Crystal; Space group; Case; Theory; Remark; Result
orthorhombic YF3; -; native F interstitial (F_i); HSE06; -; "E(0/1+) - E_VBM 1.14 eV; E_CBM - E(0/1+) 9.11 eV; E(1-/0) - E_VBM 2.74 eV; E_CBM - E(1-/0) 7.51 eV"
rutile TiO2; P4_2/mnm; Al interstitial defect (Al_i); HSE06; -; "zero-phonon line for hole capture in charge state +2 3.14 eV; E_rel (h⁺ capture at q = +2) 0.92 eV; average phonon energy for hole capture in charge state +2 81 meV; lower bound on the Huang–Rhys factor S for hole capture in charge state +2 11.4; classical barrier height E_b for nonradiative h⁺ capture at q = +2 1.33 eV; free-to-bound emission peak (radiative hole capture, initial q = +2) 2.21 eV"
Cu3GaAl2Se6; C2; (111) surface, ending in 3 Se over Ga2Al, 3 Se and 3 Al, from the bulk band edges; r²SCAN; -; ionization energy 5.27 eV
zinc-blende GaSb; F-43m; Sb monovacancy paired with a Be-for-Ga substitution (V_Sb–Be_Ga); r²SCAN; -; "metastable E(1+/2+) - E_VBM 0.02 eV; metastable E(1-/0) - E_VBM 0.42 eV"
2H-AlN; -; Si-for-Al substitution paired with a Be-for-Al substitution (Si_Al–Be_Al); r²SCAN; at or just beyond a band edge in HSE06; E(2-/0) - E_VBM 5.37 eV
Be2Ge2As3P(110) slab; C2; outermost layer a half-occupied layer of As, subsurface Be, from the bulk band edges; r²SCAN; -; conduction band minimum below the vacuum level 3.89 eV
sulvanite Cu3VS4(100) slab; -; outermost layer a half-occupied layer of Cu, subsurface 2 S; r²SCAN; -; outward relaxation of surface Cu atoms relative to the slab center -0.26 Å
Sr2MnNbO6(100) slab; I4/m; outermost layer 2 O, subsurface Sr2MnNbO2; r²SCAN; -; surface energy γ 1.02 J m⁻²
ZrNb5C5(101) slab; C2/m; outermost layer ZrNb5C5, subsurface ZrNb5C5; r²SCAN; -; isotropic surface stress f (tensile positive) 3.5 N/m
chalcopyrite MgSnP2(110) slab; -; outermost layer MgSnP2, subsurface MgSnP2; r²SCAN; -; surface energy γ 0.80 J m⁻²
LiTaO3; -; H migration by the interstitial mechanism, rhombohedral, charge +1; CCSD(T) embedded in RPA+; this method missed its lab check; activation energy for migration along [1 -1 -1] 0.55 eV
zircon-type ScPO4; I41/amd; Sm on Sc's site, in the growth that favours it most; r2SCAN with HSE06 band edges; -; defect formation energy with E_F halfway between the VBM and CBM 0.79 eV